Compound & Symmetry & Method & Volume per atom [Å³/atom] \\
\hline
Sc2Mg2Ag & I4/mmm & r²SCAN & 22 \\